{"formula": "chalcopyrite MgP2Si", "xc": "PBEsol", "bulk modulus [GPa]": 76}
{"formula": "MoPt2Ta5", "sg": "P-4m2, No. 115", "xc": "PET-MAD-S 1.6 (machine-learned potential)", "bulk modulus [GPa]": 195}
{"formula": "CdCsNaTe2", "sg": "I-4m2, No. 119", "xc": "PBEsol", "bulk modulus [GPa]": 18}
{"formula": "Pb2SbAsO4I2", "sg": "Amm2", "xc": "MACE-MPA-0+D3(BJ) (machine-learned potential)", "bulk modulus [GPa]": 51}
{"formula": "Sr2AgCuSe4", "sg": "C2/m", "xc": "r2SCAN", "bulk modulus [GPa]": 42}
{"formula": "YScAg2", "sg": "P4/mmm", "xc": "PBEsol", "bulk modulus [GPa]": 82}
{"formula": "GeSi9C2", "sg": "Pmm2", "xc": "HSE06", "bulk modulus [GPa]": 121}
{"formula": "Mo4Ta2W3", "sg": "P-3m1, No. 164", "xc": "MACE-MPA-0 (machine-learned potential)", "bulk modulus [GPa]": 335}
{"formula": "Pb3CdSe3Te", "sg": "R3m", "xc": "MACE-MPA-0 (machine-learned potential)", "bulk modulus [GPa]": 45}
{"formula": "SiZn2", "sg": "Fm-3m, No. 225", "xc": "LDA", "bulk modulus [GPa]": 90}
{"formula": "Ga3AlAsSb3", "sg": "Pmm2", "xc": "LDA", "bulk modulus [GPa]": 60}
{"formula": "La5O12Sc2Y", "sg": "P1, No. 1", "xc": "MACE-MPA-0 (machine-learned potential)", "bulk modulus [GPa]": 119}
{"formula": "AgMgNaS4Sn", "sg": "I-4, No. 82", "xc": "PET-OMat-S (machine-learned potential)", "bulk modulus [GPa]": 41}
{"formula": "MgZn2CdTe2Se2", "sg": "Pm", "xc": "PET-MAD-S 1.6+D3(BJ) (machine-learned potential)", "bulk modulus [GPa]": 49}
{"formula": "Hf3TaC", "sg": "Pm-3m", "xc": "HSE06", "bulk modulus [GPa]": 163}
{"formula": "Ag2Cu3Sr", "sg": "P6/mmm, No. 191", "xc": "SevenNet-0 (machine-learned potential)", "bulk modulus [GPa]": 71}
{"formula": "CaGaSiZn2", "sg": "I4mm, No. 107", "xc": "PBEsol", "bulk modulus [GPa]": 73}
{"formula": "Cu4PtZn2", "sg": "I4/mmm, No. 139", "xc": "MACE-MPA-0 (machine-learned potential)", "bulk modulus [GPa]": 120}
{"formula": "CuHf3N4", "sg": "Pm-3m, No. 221", "xc": "BEEF-vdW", "bulk modulus [GPa]": 248}
{"formula": "PdInBi", "sg": "P63mc", "xc": "PET-OMat-S (machine-learned potential)", "bulk modulus [GPa]": 56}
{"formula": "CdNaPS4", "sg": "I-4, No. 82", "xc": "PBEsol", "bulk modulus [GPa]": 25}
{"formula": "BeMg4S4Te", "sg": "R3m, No. 160", "xc": "PET-OMAD-S (machine-learned potential)", "bulk modulus [GPa]": 53}
{"formula": "Ca4Ru", "sg": "Pm-3m", "xc": "vdW-DF3-opt2", "bulk modulus [GPa]": 28}
{"formula": "GaHfMoZr", "sg": "P4mm, No. 99", "xc": "SevenNet-0 (machine-learned potential)", "bulk modulus [GPa]": 134}